Crystal  Symmetry  Theory  Remark  Result
Be2CdZn2Se5  I-4m2  r2SCAN  -  hole effective mass (harmonic mean over directions) 0.383 mₑ
Pb₂SnSiP₄  I-4, No. 82  PBEsol  -  volume 23.8 Å³ per atom
manganese chloride  Cmc2₁, No. 36  LDA  -  theoretical bandgap energy 2.05 eV
WTlCl₆ (tungsten thallium chloride)  F-43m, No. 216  PBEsol  -  electronic density of states near the Fermi level (within about 0.2 eV) 0.975 states/eV per atom; shear modulus (VRH average) 4.70 GPa; modulus of elasticity (Hill average) 12.57 GPa; elastic modulus C11 16.35 GPa; elastic modulus C12 11.17 GPa; elastic modulus C44 7.00 GPa
Co-Pt-Al compound CoPtAl₂  P1, No. 1  BEEF-vdW  -  electronic density of states near the Fermi level (within about 0.4 eV) 0.587 states/eV per atom; spin polarization near E_F -23.61 %; highest spin moment of any atom 0.681 μB
Co-Pd-Zn compound CoPd₂Zn  P4mm, No. 99  PBEsol  -  volume 13.2 Å³ per atom
Li3AsSSe3  Cm  PBEsol  -  formation energy from the elements -0.72 eV per atom
Cu-Ag-Au compound Cu₈AgAu  P2/m, No. 10  HSE06  doubtful: it includes the strain energy of another functional's geometry  formation energy from the elements 0.06 eV per atom